Simulation summary

Crystal, Space group, Case, Method, Remark, Result
CuNi₂GeO₆, R3, "neutral vacancy on the Ni sublattice (V_Ni) (site 1 of 2), 40-atom simulation cell", PBEsol+DMFT, -, maximum dynamically screened moment of a d shell in the paramagnetic state 1.717 μB; largest instantaneous d-shell magnetic moment 1.817 μB
nickel copper oxide Ni₃CuO, Pm3̄m, -, PBEsol+DMFT, -, maximum dynamically screened moment of a d shell in the paramagnetic state 0.233 μB; largest instantaneous d-shell magnetic moment 1.014 μB
intermetallic Co₂Al₃, I4/mmm, "Cu dopant on a Co site (Cu_Co), on 1 of 10 sublattice sites", PBEsol+DMFT, -, maximum dynamically screened moment of a d shell in the paramagnetic state 0.349 μB; largest instantaneous d-shell magnetic moment 1.349 μB
manganese palladium phosphide MnPdP, P31m, "neutral vacancy on the P sublattice (V_P) (9-fold site), 27-atom simulation cell", PBEsol+DMFT, -, maximum dynamically screened moment of a d shell in the paramagnetic state 3.149 μB; largest instantaneous d-shell magnetic moment 3.380 μB
CuAuO2, P63/mmc, "(10-10) surface, 5.2 Å film", PBEsol+DMFT, -, maximum dynamically screened moment of a d shell in the paramagnetic state 0.205 μB; largest instantaneous d-shell magnetic moment 0.847 μB; quasiparticle mass enhancement factor m*/mb 1.538
2H-BaNiO₃, -, "Pd dopant on a Ni site (Pd_Ni), on 1 of 6 sublattice sites", PBEsol+DMFT, -, maximum dynamically screened moment of a d shell in the paramagnetic state 0.048 μB; largest instantaneous d-shell magnetic moment 1.183 μB
Ta3Mo, Fm-3m, "(110) surface, 4.6 Å film", PBEsol+DMFT, -, maximum dynamically screened moment of a d shell in the paramagnetic state 0.162 μB; largest instantaneous d-shell magnetic moment 1.763 μB; quasiparticle mass enhancement factor m*/mb 1.038
Pd₈Si₂S, C2/m, -, PBEsol+DMFT, -, maximum dynamically screened moment of a d shell in the paramagnetic state 0.025 μB; largest instantaneous d-shell magnetic moment 0.724 μB; quasiparticle mass enhancement factor m*/mb 1.030
Ti2NbZn3, P4/mmm, "(110) surface, 4.0 Å film", PBEsol+DMFT, -, maximum dynamically screened moment of a d shell in the paramagnetic state 0.912 μB; largest instantaneous d-shell magnetic moment 1.908 μB; quasiparticle mass enhancement factor m*/mb 1.888
geikielite (MgTiO3), R-3, "Bi substituting for Mg, 1 in 8", PBEsol+DMFT, -, maximum dynamically screened moment of a d shell in the paramagnetic state 0.813 μB; largest instantaneous d-shell magnetic moment 1.367 μB
BaRu2O6, P-31m, -, PBEsol+DMFT, -, maximum dynamically screened moment of a d shell in the paramagnetic state 0.726 μB; largest instantaneous d-shell magnetic moment 1.825 μB
hafnium cobalt tin antimonide Hf₈Co₄Sn₃Sb, Cm, -, PBEsol+DMFT, -, maximum dynamically screened moment of a d shell in the paramagnetic state 0.129 μB; largest instantaneous d-shell magnetic moment 1.441 μB; quasiparticle mass enhancement factor m*/mb 1.093
tungsten iron boride W₂FeB₂, P4/mbm, "Se dopant on a B site (Se_B), on 1 of 12 sublattice sites", PBEsol+DMFT, -, maximum dynamically screened moment of a d shell in the paramagnetic state 1.486 μB; largest instantaneous d-shell magnetic moment 2.125 μB
Ag₂Co₆CuIrAl₆, I4mm, -, PBEsol+DMFT, -, maximum dynamically screened moment of a d shell in the paramagnetic state 1.302 μB; largest instantaneous d-shell magnetic moment 1.753 μB; quasiparticle mass enhancement factor m*/mb 3.248
RbFeS2, C2/m, -, PBEsol+DMFT, -, maximum dynamically screened moment of a d shell in the paramagnetic state 3.306 μB; largest instantaneous d-shell magnetic moment 3.488 μB
Zr₂VCN₂, P3m1, "Mo dopant on a vanadium site (Mo_V), on 1 of 4 sublattice sites", PBEsol+DMFT, -, maximum dynamically screened moment of a d shell in the paramagnetic state 0.369 μB; largest instantaneous d-shell magnetic moment 1.817 μB
intermetallic TiIr₂In, I4/mmm, "neutral In-on-Ti antisite defect (In_Ti), 32-atom simulation cell", PBEsol+DMFT, -, maximum dynamically screened moment of a d shell in the paramagnetic state 0.041 μB; largest instantaneous d-shell magnetic moment 1.514 μB
intermetallic SrNbIr₂Al, I4̄m2, "neutral Al-on-Nb antisite defect (Al_Nb), 25-atom simulation cell", PBEsol+DMFT, -, maximum dynamically screened moment of a d shell in the paramagnetic state 0.118 μB; largest instantaneous d-shell magnetic moment 1.725 μB
wurtzite BeO, -, "Ni dopant on a Be site (Ni_Be), on 1 of 36 sublattice sites", PBEsol+DMFT, -, maximum dynamically screened moment of a d shell in the paramagnetic state 1.877 μB; largest instantaneous d-shell magnetic moment 1.912 μB
intermetallic MnAuCuAl, F4̄3m, "neutral vacancy on the Al sublattice (V_Al), 32-atom simulation cell", PBEsol+DMFT, -, maximum dynamically screened moment of a d shell in the paramagnetic state 3.689 μB; largest instantaneous d-shell magnetic moment 3.792 μB
manganese bismuth sulfide MnBi₂S₄, P1̄, "Sb dopant on a Mn site (Sb_Mn) (site 2 of 2), on 1 of 4 sublattice sites", PBEsol+DMFT, not the ground state, maximum dynamically screened moment of a d shell in the paramagnetic state 4.778 μB; largest instantaneous d-shell magnetic moment 4.802 μB
yttrium ruthenium fluoride Y₂RuF₂, I4/mmm, "(100) surface plane, film 12.2 angstroms in thickness", PBEsol+DMFT, -, maximum dynamically screened moment of a d shell in the paramagnetic state 0.112 μB; largest instantaneous d-shell magnetic moment 1.408 μB; quasiparticle mass enhancement factor m*/mb 1.079
Cr₂Ag₂SbS₆(010) slab, C2/m, film 10.7 angstroms in thickness, PBEsol+DMFT, -, maximum dynamically screened moment of a d shell in the paramagnetic state 3.011 μB; largest instantaneous d-shell magnetic moment 3.287 μB
LaNi2BiSb, P4/nmm, -, PBEsol+DMFT, -, maximum dynamically screened moment of a d shell in the paramagnetic state 0.058 μB; largest instantaneous d-shell magnetic moment 0.958 μB; quasiparticle mass enhancement factor m*/mb 1.232